{"compound": "Ga-Zn-O in the amorphous phase (Ga:Zn at. ratio 5:1)", "system": "Ga atom (bonded to 5 O at 1.81 to 2.11 Å), defect-free, quenched sample 8", "method": "r²SCAN with semicore states", "remark": "such values missed their lab check; a learned potential made the glass", "⁷¹Ga quadrupole coupling C_Q (eQV_zz/h) [MHz]": -21.8}
{"compound": "a-InGaZnO4 (cooling rate 3 K/ps)", "system": "Ga atom (bonded to 5 O; to 4 O without the defect; 2.34 Å from the defect) at interstitial H (charge +1; as a hydroxyl; nearest metals Ga at 2.3 Å, Ga at 2.6 Å, In at 2.8 Å, Zn at 2.9 Å and In at 3.0 Å)", "method": "LAK on r²SCAN geometries", "remark": "such values missed their lab check; a learned potential made the glass; includes a lasting rearrangement of the glass", "⁷¹Ga quadrupole coupling C_Q (eQV_zz/h) [MHz]": -18.7}
{"compound": "non-crystalline In–Ga–Zn oxide with [In]:[Ga]:[Zn] = 4:1:1", "system": "Ga atom (bonded to 4 O; 3.90 Å from the defect) at an O vacancy (charge +2; the missing O was bonded to 4 In; nearest metals In at 2.0 Å, In at 2.6 Å, In at 2.6 Å, In at 2.7 Å and In at 3.6 Å)", "method": "HSE06 on r²SCAN geometries", "remark": "such values missed their lab check; a learned potential made the glass; includes a lasting rearrangement of the glass", "⁷¹Ga quadrupole coupling C_Q (eQV_zz/h) [MHz]": 7.7}
{"compound": "amorphous Ga-Zn oxide (Ga:Zn = 1:1)", "system": "Ga atom (bonded to 4 O; 3.49 Å from the defect) at an O vacancy (charge +2; the missing O was bonded to 2 Ga and 1 Zn; nearest metals Ga at 2.0 Å, Ga at 2.1 Å, Zn at 2.5 Å, Ga at 3.3 Å and Ga at 3.4 Å)", "method": "DFT (r2SCAN)", "remark": "such values missed their lab check; a learned potential made the glass", "⁷¹Ga quadrupole coupling C_Q (eQV_zz/h) [MHz]": 11.1, "electric-field-gradient (EFG) asymmetry η": 0.77}
{"compound": "amorphous In-Ga-Zn oxide (In:Ga:Zn = 1:3:6)", "system": "Ga atom (bonded to 4 O; 3.36 Å from the defect) at an O vacancy holding one H (charge -1; as H on metal; the missing O was bonded to 1 Ga and 3 Zn; nearest metals Zn at 1.7 Å, Ga at 1.8 Å, Zn at 2.1 Å, Zn at 2.1 Å and Ga at 3.4 Å)", "method": "LAK on r²SCAN geometries", "remark": "such values missed their lab check; a learned potential made the glass; it may ionize in a larger cell; metals trap two of the electrons, and in HSE06 such forms are almost never as stable as charge +1", "⁷¹Ga quadrupole coupling C_Q (eQV_zz/h) [MHz]": 6.1}
{"compound": "In-Ga-O in the amorphous phase (In:Ga at. ratio 1:5)", "system": "Ga atom (bonded to 4 O; to 5 O without the defect; 3.41 Å from the defect) at interstitial H (charge +1; as a hydroxyl; nearest metals Ga at 2.4 Å, Ga at 2.6 Å, Ga at 2.9 Å, Ga at 2.9 Å and In at 3.1 Å)", "method": "LAK on r²SCAN geometries", "remark": "such values missed their lab check; a learned potential made the glass; includes a lasting rearrangement of the glass", "⁷¹Ga quadrupole coupling C_Q (eQV_zz/h) [MHz]": -19.8}
{"compound": "non-crystalline In–Ga–Zn oxide with [In]:[Ga]:[Zn] = 3:2:1", "system": "Ga atom (bonded to 4 O; 3.36 Å from the defect) at interstitial H (charge -1; as H on metal; nearest metals Ga at 1.7 Å, Zn at 1.7 Å, Ga at 2.4 Å, In at 2.9 Å and In at 2.9 Å)", "method": "DFT (r2SCAN)", "remark": "such values missed their lab check; a learned potential made the glass; usually not the lowest form at this charge", "⁷¹Ga quadrupole coupling C_Q (eQV_zz/h) [MHz]": 15.9, "electric-field-gradient (EFG) asymmetry η": 0.28}
{"compound": "amorphous In-Ga-Zn oxide (In:Ga:Zn = 2:3:1)", "system": "Ga atom (bonded to 4 O; 3.07 Å from the defect) at an O vacancy with one H 2.0 Å away (charge -1; as H on metal; the missing O was bonded to 1 In and 2 Ga; the metals nearest to the vacant site are In at 1.5 Å, Ga at 2.0 Å, Ga at 2.6 Å, Zn at 3.3 Å and Ga at 3.4 Å)", "method": "HSE06 on r²SCAN geometries", "remark": "such values missed their lab check; a learned potential made the glass; it may ionize in a larger cell; metals trap two of the electrons, and in HSE06 such forms are almost never as stable as charge +1", "⁷¹Ga quadrupole coupling C_Q (eQV_zz/h) [MHz]": -21.6}
{"compound": "amorphous In-Ga oxide (In:Ga = 1:1)", "system": "Ga atom (bonded to 5 O; 2.64 Å from the defect) at an O vacancy (charge 0; the missing O was bonded to 2 In and 2 Ga; nearest metals Ga at 1.3 Å, In at 1.9 Å, In at 2.2 Å, Ga at 2.6 Å and Ga at 3.6 Å)", "method": "HSE06 on r²SCAN geometries", "remark": "such values missed their lab check; a learned potential made the glass", "⁷¹Ga quadrupole coupling C_Q (eQV_zz/h) [MHz]": 23.2}
{"compound": "amorphous Ga-Zn oxide (Ga:Zn = 2:1)", "system": "Ga atom (bonded to 4 O at 1.79 to 1.88 Å), defect-free, quenched sample 7", "method": "r²SCAN with semicore states", "remark": "such values missed their lab check; a learned potential made the glass", "⁷¹Ga quadrupole coupling C_Q (eQV_zz/h) [MHz]": 20.1}
{"compound": "Ga-Zn-O in the amorphous phase (Ga:Zn at. ratio 1:2)", "system": "Ga atom (bonded to 4 O at 1.82 to 1.88 Å), defect-free, quenched sample 5", "method": "r²SCAN with semicore states", "remark": "such values missed their lab check; a learned potential made the glass", "⁷¹Ga quadrupole coupling C_Q (eQV_zz/h) [MHz]": 14.6}
{"compound": "amorphous In-Ga-Zn oxide (In:Ga:Zn = 2:1:2)", "system": "Ga atom (bonded to 4 O; 2.94 Å from the defect) at an O vacancy holding two H (charge +2; as one H on metal and a hydroxyl; the missing O was bonded to 3 In and 1 Zn; nearest metals Zn at 1.9 Å, In at 2.1 Å, In at 2.2 Å, Ga at 3.7 Å and In at 3.8 Å)", "method": "DFT (r2SCAN)", "remark": "such values missed their lab check; a learned potential made the glass", "⁷¹Ga quadrupole coupling C_Q (eQV_zz/h) [MHz]": -10.5, "electric-field-gradient (EFG) asymmetry η": 0.31}